DFT results

Formula, System, Method, Remark, ΔE_rxn for the ligand-uptake step [eV]
fluorine-terminated m-HfO2(-111) with a F surface density of 18.3 nm⁻², "reaction Hf* + F* + Htfac(g) → Hf(tfac)* + HF(g) (tfac = trifluoroacetylacetonate) at a top Hf atom (originally bonded to 6 F; already out on the surface, 6.3 Å from its lattice site), 1.31 nm² supercell with the surface rebuilt", ωB97M-V//r2SCAN+rVV10, "not checked against measurements; the surface has many rebuilt forms, and lower ones may exist; the surface is metastable, as it has a lower form", -1.25